DFT results

fluorinated m-HfO2(-111), F areal density 18.3 × 10¹⁴ cm⁻², ligand transfer F* + BBr3 → Br* + BFBr2, which hands Br to a top Hf atom (originally bonded to 5 F and 3 O), A = 1.31 nm² per surface cell by r2SCAN+rVV10 (remark: the starting site has a lower form; the surface is metastable, as it has a lower form) → Bader charge of the reacting Hf atom at the transition state 2.77 e, Bader charge of the reacting F atom at the transition state -0.87 e, Bader charge of the reacting B atom at the transition state 1.89 e, Bader charge of the reacting Br atom at the transition state -0.48 e
hydroxylated α-cristobalite SiO2(101) with 4.9 single silanols per nm², reaction O-Hf(MeCp)2(OMe)* + H2O → O-Hf(MeCp)2(OH)* + MeOH (co-reactant's ligand exchange; following O-H* + Hf(MeCp)2Me(OMe) → O-Hf(MeCp)2(OMe)* + CH4; the grafted Hf is bonded to one O of the surface), lateral cell area of 1.63 nm² by r2SCAN+rVV10 → Bader charge of the reacting Hf atom at the transition state 2.42 e
bare (0001) face of ruthenium, reaction Hf(NEtMe)4 → Hf(NEtMe)3* + NEtMe* (Hf(NEtMe)4 = tetrakis(ethylmethylamido)hafnium) at a full inhibitor layer of bis(dimethylamino)dimethylsilane (bound by SiMe2(NMe2)2 → SiC6H17N2* + ½ H2; 1.9 per nm²), less one molecule per cell,, slab cell with a surface area of 1.57 nm² by r2SCAN+rVV10 (remark: an unconfirmed saddle) → Bader charge of the reacting Hf atom at the transition state 2.27 e, Bader charge of the reacting N atom at the transition state -1.13 e
HfF4(100) with one added HfF4 unit, ligand transfer F* + Si(CH3)4 → CH3* + SiF(CH3)3, which hands CH3 to the added Hf atom (originally bonded to 6 F), A = 1.52 nm² per surface cell by r2SCAN+rVV10 → Bader charge of the reacting Hf atom at the transition state 2.82 e, Bader charge of the reacting F atom at the transition state -0.80 e, Bader charge of the reacting Si atom at the transition state 2.90 e, Bader charge of the reacting C atom at the transition state -0.63 e
bare (110) face of tungsten, reaction HfCp(OMe)3 → Hf(C5H5)(OMe)2* + OMe* (HfCp(OMe)3 = (cyclopentadienyl)trimethoxohafnium), slab cell with a surface area of 1.13 nm² by r2SCAN+rVV10 → Bader charge of the reacting Hf atom at the transition state 2.01 e, Bader charge of the reacting O atom at the transition state -1.18 e